DFT results

BeHg5Te6 (space group Cm) by SevenNet-l3i5+D3(BJ) (machine-learned potential) => bulk modulus 42 GPa
Mg2InSbO6 (space group R3) by PBEsol => bulk modulus 156 GPa
BaSrCa2Zn4Sn4 (space group C2/m) by PET-OMat-S (machine-learned potential) => bulk modulus 37 GPa
Li2HPS4 (space group P1) by PET-OMAD-S (machine-learned potential) => bulk modulus 22 GPa
BaRuZnP (space group P4/nmm) by PET-OMAD-S (machine-learned potential) => bulk modulus 50 GPa
HfGe2BiO8 (space group I-4m2) by PBEsol => bulk modulus 174 GPa
SrPd4In (space group F-43m) by PBEsol => bulk modulus 117 GPa
MnCoPtAl (space group F-43m) by PBEsol => bulk modulus 203 GPa
Sr2Ca3Bi2O2 (space group P-4m2) by PBEsol => bulk modulus 50 GPa
ScInSi2O7 (space group Imma) by SevenNet-0 (machine-learned potential) => bulk modulus 240 GPa
Y4Ag (space group I4/mmm) by PBEsol => bulk modulus 48 GPa
FeCu4S4 (space group I-42m) by MACE-MPA-0 (machine-learned potential) => bulk modulus 65 GPa
Tl3Sb2AsTe6 (space group C2/m) by r2SCAN => bulk modulus 34 GPa
MgCu2SiTeS3 (space group Pmn21) by MACE-MPA-0 (machine-learned potential) => bulk modulus 59 GPa
MgGa2Al2 (space group I4/mmm) by PET-OMat-S (machine-learned potential) => bulk modulus 57 GPa
Pt3Cu4 (space group I4/mmm) by PET-OMat-S (machine-learned potential) => bulk modulus 181 GPa